DFT results

According to DFT (PBEsol), the (110) surface of AgAu$_2$Zn (space group No. 123) (8.3 Å film) (remark: doubtful) has a density of states within about 0.2 eV of the Fermi energy of 0.335 states/eV per atom.
At the DFT (PBEsol) level, BaBr$_6$Ca$_2$ (space group No. 162) (remark: without LO-TO splitting) shows an ω$_{max}$(Γ) of 210 cm⁻¹.
At the BEEF-vdW level, the (110) surface of HfZnZr$_4$ (space group No. 123) (6.6 Å film) shows a density of states within about 0.2 eV of the Fermi energy of 1.418 states/eV per atom.
According to r2SCAN meta-GGA, the (11$\bar{2}$0) surface of C$_3$PZr$_4$ (space group No. 166) (5.1 Å film) has a density of states within about 0.2 eV of the Fermi energy of 0.440 states/eV per atom.
At the r2SCAN+SOC level, the (100) surface of AsPVW (space group No. 31) (9.8 Å film) shows a workfunction of 4.54 eV.
At the DFT (PBEsol) level, Bi substituting for Sb in Ba2LaSbO6 (space group C2/m) (1 in 4) shows a ΔE$_{sub}$ of 2.47 eV.
At the r2SCAN meta-GGA level, the (010) surface of Cd$_3$S$_2$Se (space group No. 43) (6.3 Å film) shows a conduction band minimum below the vacuum level of 3.96 eV.
According to DFT (PBEsol), Cd2Ge2PBi3 (space group C2) has a heat of formation of 0.14 eV atom⁻¹.